When a surface O atom (bonded to H and Si, and to Al of the adsorbate; 3.3 Å below the adsorbate-free surface's top heavy atom) beside intact adsorbed AlMe2(OiPr) on α-cristobalite SiO2(101) with 2.4 OSiMe3 and 2.4 OH per nm² (coverage 0.61 per nm²) is calculated with r2SCAN+rVV10 (remark: one of several forms of this termination), the bond length O-H is 0.97 Å, the bond length O-Si is 1.67 Å and the bond length O-Al (to the adsorbate) is 2.01 Å.
We ran r2SCAN+rVV10 on an O atom (in C2H4O2; bonded to H and C) of reacted acetic acid (inserted into a surface Si-Si bond) on (2×1)-reconstructed Si(100) surface with one Si–NH2 and one Si–H per dimer, all Si–NH2 on the same side of the row (θ = 0.85 nm⁻²) (remark: other products may be lower) and found that its bond length O-H is 0.97 Å, its bond length O-C is 1.41 Å and its height above the adsorbate-free surface's top heavy atom is 0.0 Å.
When an O atom (bonded to H and C, and to Hf of the surface; donating an H bond to F) of intact adsorbed iPrOH on fluorinated (-111) surface of monoclinic HfO2 with 18.3 F atoms per nm² (θ = 0.76 nm⁻²) is calculated with r2SCAN+rVV10 (remark: the surface is metastable, as it has a lower form; a bond of the surface opens), the bond length O-H is 0.98 Å, the bond length O-C is 1.49 Å, the bond length O-Hf (to the surface) is 2.21 Å, the hydrogen-bond length from H to its acceptor (donated to F) is 1.62 Å and the height above the adsorbate-free surface's top heavy atom is 0.0 Å.
When an O atom (bonded to H and C) of intact adsorbed CF3COOH on surface-hydroxylated (0001) α-Al2O3 (areal density of bridging OH = 15.3 nm⁻²) (θ = 0.73 nm⁻²) is calculated with r2SCAN+rVV10 (remark: partly dissociated, with a bond stretched by over 18%), the bond length O-H is 1.19 Å, the bond length O-C is 1.28 Å and the height above the adsorbate-free surface's top heavy atom is 2.3 Å.
We ran r2SCAN+rVV10 on an O atom (bonded to H and S) of intact adsorbed MeSO3H on bare Ru(0001) surface (θ = 0.99 nm⁻²) (remark: at best metastable, as a reacted form is lower) and found that its bond length O-H is 1.02 Å, its bond length O-S is 1.56 Å and its height above the adsorbate-free surface's top heavy atom is 3.1 Å.
We ran r2SCAN+rVV10 on an O atom (bonded to H and C) of gaseous 1-methoxy-2-methyl-2-propanol (Hmmp) (single molecule in vacuum) and found that its bond length O-H is 0.96 Å and its bond length O-C is 1.43 Å.
We ran r2SCAN+rVV10 on an O atom (bonded to H and C, and to Zn of the surface; donating an H bond to O) of intact adsorbed MeOH on bare, unpassivated amorphous InGaZnO4 (θ = 0.86 nm⁻²) (remark: one small patch, and a learned potential made the glass) and found that its bond length O-H is 1.02 Å, its bond length O-C is 1.44 Å, its bond length O-Zn (to the surface) is 2.02 Å, its hydrogen-bond length from H to its acceptor (donated to O) is 1.62 Å and its height above the adsorbate-free surface's top heavy atom is 0.2 Å.
When a surface O atom (bonded to H and Zr, and to Zr of the adsorbate; 0.2 Å above the adsorbate-free surface's top heavy atom) beside the adsorbed product of the step (O)2Zr(NMe2)2* + H2O → (O)2Zr(NMe2)(OH)* + HNMe2 (earlier: Zr(NMe2)4 binds at O-H and loses NMe2 as HNMe2, then the grafted group loses NMe2 as HNMe2 to another O-H) on hydroxyl-covered monoclinic ZrO2(-111) with a bridging OH density of 4.5 × 10¹⁴ cm⁻² (θ = 0.75 nm⁻²) is calculated with r2SCAN+rVV10 (remark: the product may have lower forms), the bond length O-H is 0.96 Å, the bond length O-Zr is 2.25 Å and the bond length O-Zr (to the adsorbate) is 2.30 Å.
When a surface O atom (bonded to H and Al, and to Hf of the adsorbate; donating an H bond to O; level with the adsorbate-free surface's top heavy atom) beside the adsorbed product of the step O-H* + Hf(NMe2)4 → O-Hf(NMe2)3* + HNMe2 on AlN (10-10) face with all top aluminum sites singly occupied by OH and all top nitrogen sites singly occupied by hydrogen (θ = 1.08 nm⁻²) is calculated with r2SCAN+rVV10 (remark: the surface is metastable, as it has a lower form; the product may have lower forms), the bond length O-H is 0.97 Å, the bond length O-Al is 1.75 Å, the bond length O-Hf (to the adsorbate) is 2.36 Å and the hydrogen-bond length from H to its acceptor (donated to O) is 1.97 Å.
We ran r2SCAN+rVV10 on an O atom (bonded to H and C, and to Mo of the surface) of intact adsorbed tBuCOOH on bare Mo(110) surface (θ = 0.89 nm⁻²) and found that its bond length O-H is 0.97 Å, its bond length O-C is 1.44 Å, its bond length O-Mo (to the surface) is 2.23 Å and its height above the adsorbate-free surface's top heavy atom is 2.2 Å.
When an O atom (bonded to H and C; donating an H bond to O) of intact adsorbed HCOOH on bare (101) surface of anatase TiO2 (θ = 0.86 nm⁻²) is calculated with r2SCAN+rVV10, the bond length O-H is 1.03 Å, the bond length O-C is 1.29 Å, the hydrogen-bond length from H to its acceptor (donated to O) is 1.51 Å and the height above the adsorbate-free surface's top heavy atom is 2.1 Å.
When an O atom (bonded to H and S) of gaseous methanesulfonic acid (MeSO3H) (single molecule in vacuum) is calculated with r2SCAN+rVV10, the bond length O-H is 0.97 Å and the bond length O-S is 1.61 Å.